Formula, Space group, Case, Theory, Result
RbZrSF3, Pmma, -, r2SCAN+rVV10, formation enthalpy -3.20 eV per atom
tantalum rhodium germanide TaRhGe, Pnma, -, DFT (PBE), cell volume per atom 15.6 Å^3/atom
intermetallic Ir2Pt2Be5, I4/mmm, -, r2SCAN+rVV10, formation enthalpy -0.70 eV per atom
intermetallic Th2In, I4/mcm, -, "r2SCAN, from the Fermi surface", ⟨ħω_p⟩ 3.38 eV
3R-AgGaO2, -, "temperature: 300, doping: 20", a constant relaxation time in r2SCAN with spin-orbit coupling, "S (n-type, 10²⁰ cm⁻³, 300 K, constant τ) -53 μV K⁻¹; Seebeck coefficient at 300 K and a hole concentration of 10²⁰ cm⁻³ in the constant relaxation time approximation 309 μV K⁻¹"
lanthanum tantalum fluoride LaTaF8, P-42m, -, DD-r2SCANH with spin-orbit coupling, computed band gap 9.57 eV
SnIrSe, P21/c, -, r2SCAN meta-GGA, computed band gap 0.56 eV
ordered Hg0.5Zn0.5S, I-42d, -, r2SCAN+rVV10, computed band gap 0.97 eV
VSbO4, C2, -, r2SCAN meta-GGA, computed band gap 1.89 eV
aluminum vanadium oxide AlVO4, C2/m, -, r2SCAN meta-GGA, computed band gap 3.44 eV
barium strontium magnesium sulfide BaSrMg2S4, Cm, -, "r2SCAN, of the electrons alone, at long wavelengths", refractive index anisotropy (Δn) 0.015; refractive index (RI) 2.092
CaPdBi, F-43m, -, anisotropic Eliashberg theory in PBEsol, anisotropic Eliashberg Tc 0.4 K